Formula & Symmetry & System & Theory & Remark & CBM effective mass [mₑ] & experiment \\
\hline
K2TeI6 & R-3 & - & TASK & - & 0.64 & - \\
C38H40Cl6N6O2S2 & P-1 & at 2 GPa & LDA & doubtful & 1.39 & - \\
C4H6N4O3Se2 & P-1 & - & rVV10 & - & 2.53 & - \\
triclinic K$_{2}$Sb$_{2}$TeSe$_{3}$ & P1 & - & r2SCAN & - & 0.37 & - \\
orthorhombic tridymite (silicon dioxide) & C222$_{1}$ & +3.6% shear deformation between [001] and [100] & r2SCAN & - & 0.55 & SiO2 (amorphous): electron mass 0.5 m_e (film, tunnelling effective mass, thermally grown thin oxide, Fowler-Nordheim tunnelling) \\
orthorhombic yttrium orthochromite & - & ε_[100] = +0.8%, uniaxial & r2SCAN & not the ground state; doubtful: the result may have an error that comes from the set-up or the analysis & 1.60 & - \\
Ag4InGaB2S8 & C2 & - & PBEsol & - & 0.18 & - \\
Cu2InAlO4 & P2/m & - & r2SCAN & - & 0.57 & - \\
cubic Ag$_{3}$TlZrS$_{4}$ & P$\bar{4}$3m & biaxially strained by -1% in the (001) plane & r2SCAN & - & 0.66 & - \\
cubic LiZrPtGa & F$\bar{4}$3m & - & PBEsol & - & 1.94 & - \\
triclinic C$_{22}$H$_{24}$S$_{2}$ & P$\bar{1}$ & at a pressure of 2 GPa & r2SCAN & - & 4.39 & - \\
monoclinic C$_{13}$H$_{10}$N$_{4}$O$_{5}$ & C2 & at a pressure of 0.5 GPa & rVV10 & doubtful: the k-points may have missed a band edge, or a crossing of bands & 3.82 & - \\